First-principles data

Compound  Symmetry  System  Theory  Remark  IP [eV]
UO3  P212121  (100) surface, 10.4 Å film  r2SCAN+rVV10  -  7.24
MoS10Sn4  C2/m, No. 12  isolated sheet, N = 2 layers  HSE06  -  6.59
I2Mg2Se  P-3m1, No. 164  isolated sheet, N = 3 layers  r2SCAN  -  6.41
AlBaFSi  P4/nmm, No. 129  (100) facet, 12.6 Å slab  SCAN+rVV10  -  3.29
pyrite-type magnesium ditelluride  -  (110) facet, 5.0 Å slab  r2SCAN  -  5.22
PbBiO2Cl  Cmcm  (110) surface, 20.4 Å film  PBEsol  -  5.37
terbium oxytelluride  I4/mmm, No. 139  (101) facet, 3.7 Å slab  HSE06  -  3.81
CsPO2H2  Pnma  (001) surface, 11.9 Å film  PBEsol  -  5.41
CdPb2SeTe2  Imm2, No. 44  (010) facet, 9.3 Å slab  MS-PBEl  -  4.41
ordered WSe0.5Te1.5  Cm, No. 8  isolated sheet, N = 4 layers  MVS  doubtful  4.02
CdI2  R-3m  sheet, 2 layers  HSE06+D3  -  6.98
ordered Cs0.2Rb0.8F  C2/m, No. 12  (100) facet, 5.8 Å slab  HSE06  -  6.23
Co2NiRb2S4  Fmmm, No. 69  (110) facet, 4.9 Å slab  HSE12s  -  3.39
Cd2PbSTe2  P3m1, No. 156  (11-20) facet, 11.7 Å slab  HSE06  -  5.43
strontium monofluorophosphate  P21/c, No. 14  (001) facet, 10.3 Å slab  vdW-DF3-opt1  -  6.96
AsCdISr  R-3m, No. 166  isolated sheet, N = 2 layers  HSE06+D3  -  5.92